monoclinic BaSeP$_2$O$_8$ in C2/m, -3% (001) biaxial strain by BEEF-vdW => energy relative to the unstrained cell 12.39 meV/atom, mean in-plane stress, positive in tension -4.414 GPa
monoclinic NiPdGe$_2$ in P2$_1$/m, ε_[001] = -3.6%, uniaxial by HSE06 (remark: doubtful) => energy relative to the unstrained cell 6.043 meV/atom
anatase TiO$_2$, ε_[100] = -1%, uniaxial by MACE-MPA-0 (machine-learned potential) => energy relative to the unstrained cell 0.614 meV/atom, uniaxial stress, positive in tension -1.641 GPa
monoclinic BaBiO3 in C2/m, +3% uniaxial strain along [001] by LDA => energy relative to the unstrained cell 6.867 meV/atom, uniaxial stress, positive in tension 4.835 GPa
Ge6SSe3Te2 in P3m1, +1% biaxial strain in the (0001) plane by PET-MAD-S 1.6 (machine-learned potential) => energy relative to the unstrained cell 1.075 meV/atom, mean in-plane stress, positive in tension 0.706 GPa
orthorhombic Ta$_2$Sr$_2$O$_7$ in Cmc2$_1$, ε_[010] = -1.5%, uniaxial by PBEsol => energy relative to the unstrained cell 1.510 meV/atom, uniaxial stress, positive in tension -1.926 GPa
distorted-rutile NbO$_2$ in I4$_1$/a, -0.5% (001) biaxial strain by rev-vdW-DF2 => energy relative to the unstrained cell 0.585 meV/atom, mean in-plane stress, positive in tension -1.666 GPa
triclinic TeSe$_3$O in P1, ε_[010] = +4.5%, uniaxial by PBEsol => energy relative to the unstrained cell 4.369 meV/atom, uniaxial stress, positive in tension 1.266 GPa
tetragonal Mo$_8$Cu in I4/mmm, ε_[110] = +0.5%, uniaxial by PET-OMAD-S (machine-learned potential) => energy relative to the unstrained cell 0.187 meV/atom, uniaxial stress, positive in tension 0.840 GPa
monoclinic Ga$_6$PAs$_5$ in C2, ε_[100] = +1%, uniaxial by SevenNet-0 (machine-learned potential) => energy relative to the unstrained cell 0.500 meV/atom, uniaxial stress, positive in tension 0.691 GPa
Hg3Cu7 in C2/m, -1.5% uniaxial strain along [001] by r2SCAN (remark: doubtful) => energy relative to the unstrained cell 1.238 meV/atom
monoclinic Sc$_3$LaAs$_4$Se$_4$ in Pm, (010)-plane biaxial strain: +2.25%, cell clamped out of plane by PBEsol => energy relative to the unstrained cell 11.35 meV/atom, mean in-plane stress, positive in tension 3.796 GPa
hexagonal GaHgGd in P6$_3$/mmc, ε = +2% along [1$\bar{1}$00], all other strain components zero by PET-OMat-S (machine-learned potential) => energy relative to the unstrained cell 3.480 meV/atom, uniaxial stress, positive in tension 2.237 GPa
Co4CuAl5 in R-3m, +1% biaxial strain in the (0001) plane by CHGNet 0.3.0 (machine-learned potential) => energy relative to the unstrained cell 1.944 meV/atom, mean in-plane stress, positive in tension 2.616 GPa
monoclinic Ta$_2$BaS$_6$ in C2/m, +2% (100) biaxial strain by r2SCAN => energy relative to the unstrained cell 5.045 meV/atom, mean in-plane stress, positive in tension 1.501 GPa
tetragonal GaIn$_4$N$_5$ in I$\bar{4}$, (001)-plane biaxial strain: +2.4%, cell clamped out of plane by PBEsol => energy relative to the unstrained cell 15.34 meV/atom, mean in-plane stress, positive in tension 6.680 GPa
Pb4SnS3Se2 in I4/mmm, +2% uniaxial strain along [110], other dimensions held by PBEsol => energy relative to the unstrained cell 4.255 meV/atom, uniaxial stress, positive in tension 2.513 GPa
triclinic ScPS$_4$ in P$\bar{1}$, -0.75% (001) biaxial strain by PET-OMAD-S+D3(BJ) (machine-learned potential) => energy relative to the unstrained cell 0.686 meV/atom, mean in-plane stress, positive in tension -0.738 GPa
trigonal Zn$_3$Cd$_3$Se$_5$Te in P3m1, (0001)-plane biaxial strain: +1.6%, cell clamped out of plane by PBEsol => energy relative to the unstrained cell 4.264 meV/atom, mean in-plane stress, positive in tension 1.825 GPa
Sc6FeAg2 in Amm2, +1.6% biaxial strain in the (010) plane, other dimensions held by MACE-MPA-0 (machine-learned potential) (remark: doubtful) => energy relative to the unstrained cell 3.974 meV/atom, mean in-plane stress, positive in tension 1.820 GPa
rhombohedral CuGePSe in R3m, +1.5% (10$\bar{1}$0) biaxial strain by SevenNet-l3i5 (machine-learned potential) => energy relative to the unstrained cell 2.769 meV/atom, mean in-plane stress, positive in tension 1.405 GPa
orthorhombic Sc$_2$S$_2$Te in Immm, +3% (001) biaxial strain by PET-MAD-S 1.6 (machine-learned potential) => energy relative to the unstrained cell 19.08 meV/atom, mean in-plane stress, positive in tension 3.776 GPa
hexagonal ZnS in P6$_3$mc, ε_[1$\bar{1}$00] = +0.75%, uniaxial by PET-MAD-S 1.6 (machine-learned potential) => energy relative to the unstrained cell 0.315 meV/atom, uniaxial stress, positive in tension 0.722 GPa
Hg3HfSe2Br6 in P21/c, +3.38% shear strain between [100] and [010] by PET-OMAD-S (machine-learned potential) => energy relative to the unstrained cell 1.245 meV/atom, shear stress 0.412 GPa